First-principles data

According to r²SCAN+rVV10, Cs2NaAsS4 [#12] has an avg. Bader vol. (Cs) of 38.7 Å³, an avg. Bader vol. (Na) of 10.0 Å³, an avg. Bader vol. (As) of 14.2 Å³ and an avg. Bader vol. (S) of 36.3 Å³.
According to r²SCAN+U, HgZnCoF6 [#163] has an avg. Bader vol. (Hg) of 18.4 Å³, an avg. Bader vol. (Zn) of 8.6 Å³, an avg. Bader vol. (Co) of 9.2 Å³ and an avg. Bader vol. (F) of 13.8 Å³.
At the DFT (r2SCAN) level, Co3Sn5Sb [#10] shows an avg. Bader vol. (Co) of 14.8 Å³, an avg. Bader vol. (Sn) of 24.4 Å³ and an avg. Bader vol. (Sb) of 26.1 Å³.
At the DFT (r2SCAN) level, CaLaMg4Pt2 [#38] shows an avg. Bader vol. (Ca) of 15.5 Å³, an avg. Bader vol. (La) of 26.4 Å³, an avg. Bader vol. (Mg) of 12.6 Å³ and an avg. Bader vol. (Pt) of 46.1 Å³.